DFT results

rev-vdW-DF2 predicts that YIn2Te4 in R-3m has a volume of 36.1 A^3/atom.

DFT (r2SCAN) predicts that Al1 Cd1 S1 Sb1 in Pca2_1 has a compression modulus of 54 GPa.

hybrid DFT (HSE06) gives ordered Hg0.25Zn0.75Se in Pmn2_1 a computed Eg^dir of 1.70 eV and a computed fundamental gap including spin–orbit effects of 1.58 eV.

DFT (r2SCAN) predicts that the (110) surface of RhTa11N12 in C2 has a surface energy of 2.65 J/m².

DFT (r2SCAN) gives Sc4BiS2 in Cmcm a formation energy per atom of -1.49 eV/atom.

DFT (r2SCAN) gives Ge1 Si1 Ti1(010) surface in Cmcm a surface energy of 1.35 J/m².

DFT (r2SCAN) gives the (0001) surface of Au31InS16 in R-3m (remark: perhaps lowered by a distortion) a surface energy of 0.47 J/m².

r²SCAN, against HSE06's band edges gives a Te_i center in Ca3 Mg1 O4 in Cmmm a donor depth below Ec of 3.32 eV, an acceptor energy level EA measured from the top of the valence band of 4.47 eV and a trap depth of the deepest defect level, relative to the nearest band edge of 2.29 eV.

DFT (r2SCAN) gives HoHfN2 in P4/mmm a formation energy per atom of -1.94 eV/atom.

r²SCAN+rVV10 predicts that a V_Cd^{×} center in Be1 Cd3 Se4 in P-43m (Cd-rich) has a formation energy of 3.35 eV.

hybrid DFT (HSE06) predicts that Cu2InGaTe2Se2 in C2 has a computed Eg^dir of 0.98 eV and a computed fundamental gap including spin–orbit effects of 0.81 eV.

DFT (r2SCAN) gives Na6 Pb2 Pd1(10-11) surface in R-3m a surface energy of 0.30 J/m².

DFT (r2SCAN) gives LaMn2B6 in Immm a modulus of elasticity in shear of 177 GPa and a modulus of elasticity of 407 GPa.

DFT (r2SCAN) predicts that a dilute Cl solute in Ta2V3C4 in C2/m has a solution energy of Cl on the C site of 1.24 eV, a solution energy of Cl on the C site at saturation of 3.55 eV and a change in supercell volume on replacing one carbon atom with chlorine of 9.9 Å³.

DFT (r2SCAN) predicts that a neutral Mg vacancy in MgAuZn2 in I4/mmm (Mg-rich) has a formation energy of 0.21 eV.

r²SCAN+rVV10 gives Br2 Mg1 in R-3m an E_exfol of 11.5 meV/Å² and an exfoliation energy excluding the vdW contribution of 2.02 meV/Å².

DFT (r2SCAN) predicts that Ca1 O3 Sn1 in R-3 has a density ρ of 5.14 g/cm³, an energy relative to competing phases of 13 meV/atom and an energy of cohesion of 5.26 eV/atom. In the lab, Ca1 O3 Sn1 (perovskite type, Pnma) shows a density of 5.572 g/cm³ (X-ray cell volume).

DFT (r2SCAN) predicts that Ba17 Cr12 Pb1 S36(11-1) surface in C2 (remark: may be polar) has a surface energy of 0.64 J/m².

DFT (r2SCAN) predicts that the (110) surface of Er2CuAl in P4/mmm has an adsorption energy of intact NH3 (r²SCAN) of -1.06 eV.

DFT (r2SCAN) predicts that monoclinic BiSbO4 in C2/c (treated as non-magnetic) has a computed Eg^dir of 0.97 eV.

DFT (r2SCAN) gives Ba4 Mo3 O10 in P2_1 a formation energy per atom of -2.62 eV/atom.

DFT (r2SCAN) gives Mo2 Ni3 Si1(0001) surface in P6_3/mmc a surface energy of 2.85 J/m².

DFT (r2SCAN) predicts that TcIr in P-6m2 has a formation energy per atom of -0.23 eV/atom.

DFT (r2SCAN) predicts that As1 Bi11 F36(110) surface in C2 (remark: perhaps lowered by a distortion) has a surface energy of 0.38 J/m².

hybrid DFT (HSE06) predicts that Ge2 Se5 Sr2 in P2_1/c has a computed Eg^dir of 2.16 eV.

DFT (r2SCAN) gives Ge1 Lu1 Pt2 in Pnma a modulus of elasticity in shear of 56 GPa and a modulus of elasticity of 149 GPa.

r²SCAN+rVV10 gives Na2 Se4 Sn1 Sr1(110) surface in I-42m (atoms: as cut) an ionization potential (semilocal DFT) of 3.69 eV and an electron affinity at the semilocal level of 1.27 eV.

DFT (r2SCAN) gives wurtzite-stannite Cu2ZnGeS4 in Pmn21 a CBM effective mass of 0.24 mₑ.

DFT (r2SCAN) gives C2 Pt1 Rb2(10-10) surface in P-3m1 an ionization potential of 1.60 eV.

RPA, on RPBE's structures predicts that Fe1 P1 Ti1(100) surface in Pnma (sites: 1) has a hydrogen adsorption energy in the random phase approximation of -1.02 eV.

r²SCAN+rVV10 gives As1 Te2 Th2 in P-3m1 a density ρ of 7.71 g/cm³, an energy relative to competing phases of 91 meV/atom, an energy of cohesion of 5.57 eV/atom and a DOS at EF of 0.39 per eV per atom.

DFT (r2SCAN) predicts that C4H6O3 in P2_1/c has an ε_elec from r2SCAN of 2.46.